First-principles data

Within HSE06, CoNb$_{2}$Ru$_{5}$Ta$_{2}$ (space group C2/m, monoclinic) is found to have a calculated energy gap of 0.00 eV.

Rb$_2$LiAuH$_6$ (space group I4/mmm, #139) was studied in PBEsol, where its calculated energy gap equals 2.24 eV.

Within RS-DDH, O$_{8}$Sr$_{2}$Zr$_{3}$ (space group C2/m, monoclinic) is found to have a calculated energy gap of 6.53 eV.

ordered ZrSe$_{1.2}$Te$_{0.8}$ (space group P$\bar{3}$m1, trigonal) was studied in HISS, where its calculated energy gap equals 0.00 eV.

Within HSE06, Ga2B2P3Sb (space group R3m) is found to have a calculated energy gap of 1.29 eV.

Within rev-vdW-DF2, LiFeI4 (space group P2/m) is found to have a calculated energy gap of 0.00 eV.

Within HSE06, Ca$_{3}$Ge$_{6}$Mg (space group Pm, monoclinic) is found to have a calculated energy gap of 0.00 eV.

Within HSE06, LiNbO3-type MnO$_{3}$Ti (pressurized to 2.5 GPa) is found to have a calculated energy gap of 3.07 eV.

Within DD-r2SCANH, Ge$_{2}$NiPtTi$_{2}$ (space group R3m, rhombohedral) is found to have a calculated energy gap of 1.08 eV.

Ge$_{5}$NbSiTi$_{2}$ (space group C2, monoclinic) was studied in HSE03, where its calculated energy gap equals 0.00 eV.

Within HSEsol, CuNi$_{2}$Sn (space group Fm$\bar{3}$m, cubic) (-3% isotropic strain within the (111) plane) is found to have a calculated energy gap of 0.00 eV.

Within HSEsol, LaZr (space group Pm-3m) (on the lattice of LaIn) is found to have a calculated energy gap of 0.00 eV.

ZrAl2N (space group Cmmm) (on the lattice of ZrTi2N) was studied in HSE06, where its calculated energy gap equals 0.00 eV.

N$_{6}$Sr (space group P2$_{1}$/m, monoclinic) (+1% [100] uniaxial strain) was studied in PBEsol+D3(BJ), where its calculated energy gap equals 3.83 eV.

Within HSE06, Ge$_{4}$NiPd$_{5}$ (space group Pm, monoclinic) (-0.75% [100] uniaxial strain) is found to have a calculated energy gap of 0.00 eV.

Within PBEsol, Ge$_{2}$LaMo$_{2}$O$_{16}$Y$_{3}$ (space group C2, monoclinic) is found to have a calculated energy gap of 2.30 eV.

Within vdW-DF-C09, Se$_{3}$Zr (space group P2$_{1}$/m, monoclinic) is found to have a calculated energy gap of 0.00 eV. Experiment gives Se3Zr (P21/m) an optical gap of 1.25 eV (Se3Zr type).

AuCu4 (space group I4/mmm) was studied in r2SCAN, where its calculated energy gap equals 0.00 eV.

Within GW (G₀W₀@PBEsol), Ba$_{2}$La$_{2}$O$_{5}$ (space group P2$_{1}$/c, monoclinic) (+1.5% biaxial (001) strain at constant perpendicular cell length) is found to have a calculated energy gap of 5.35 eV.

Within r2SCAN, CaCu$_{2}$LaSi$_{4}$ (space group Amm2, orthorhombic) is found to have a calculated energy gap of 0.00 eV.

Within MS-B86bl, O$_{2}$Pr$_{2}$S (space group P$\bar{3}$m1, trigonal) (remark: doubtful: the cell isn't fully relaxed) is found to have a calculated energy gap of 0.00 eV.

Within TPSS, Ba5Ga (space group P4/mmm) is found to have a calculated energy gap of 0.00 eV.

GaSF (space group Amm2) was studied in rev-vdW-DF2, where its calculated energy gap equals 1.80 eV.

Within HSE06+D3(BJ), HfSSe$_{5}$Sn$_{2}$ (space group Cm, monoclinic) is found to have a calculated energy gap of 0.90 eV.

Nb$_{2}$S$_{2}$Se$_{8}$Sn$_{3}$ (space group P3m1, trigonal) was studied in HSE06, where its calculated energy gap equals 0.00 eV.

Within SCAN, Au3Si (space group Pm-3m) is found to have a calculated energy gap of 0.00 eV.

Within HISS, C40 Si$_{2}$Ti (space group P6$_{2}$22, hexagonal) (+1% isotropic strain within the (10$\bar{1}$0) plane) is found to have a calculated energy gap of 0.00 eV. Experimentally, unstrained Si2Ti (face-centred orthorhombic, Fddd) has a band gap of 0 eV (a metal, no gap).

Within BLYP, AgIn$_{8}$ (space group I4/mmm, tetragonal) (pressurized to 6 GPa) is found to have a calculated energy gap of 0.00 eV.

Nb2Rh2AlSb (space group I-42d) (on the lattice of Nb2Rh2InSb) was studied in rev-vdW-DF2, where its calculated energy gap equals 0.16 eV.

Within CAM-B3LYP, ordered Sn$_{0.125}$Ge$_{0.125}$Si$_{0.75}$ (space group I$\bar{4}$, tetragonal) (+1.2% isotropic strain within the (100) plane) is found to have a calculated energy gap of 3.46 eV.

Within HSE06, Ba4SbTe2Cl (space group I4/mmm) is found to have a calculated energy gap of 1.22 eV.

Within optPBE-vdW, MoNiSi$_{7}$W$_{3}$ (space group Pmm2, orthorhombic) is found to have a calculated energy gap of 0.00 eV.